DFT results

The neutral zinc vacancy (VZn) in zinc tin trioxide (ZnSnO3) (space group R32, No. 155) (40-atom simulation cell, with respect to the elemental phases) was studied in DFT-PBEsol, where its formation energy E_f equals 5.8 eV.

Neutral antisite aluminum on the copper sublattice (AlCu) (site 2 of 3) in PtCu3Al6 intermetallic (space group P3m1, No. 156) (30-atom simulation cell, with respect to the elemental phases) was studied in DFT (r2SCAN), where its formation energy E_f equals 1.5 eV.

Within RPBE, the neutral strontium vacancy (VSr) in strontium aluminum silicide (SrAlSi) (space group P-6m2, No. 187) (24-atom simulation cell, with respect to the elemental phases) (remark: doubtful: it includes the strain energy of another functional's geometry) is found to have a formation energy E_f of 2.3 eV.

The neutral silicon vacancy (VSi) (next to 1 Ge and 3 Si) in ordered Si0.875Ge0.125 (space group P-43m, No. 215) (32-atom cell, Ge-rich growth conditions) was studied in PET-OMat-S (machine-learned potential), where its formation energy E_f equals 3.4 eV.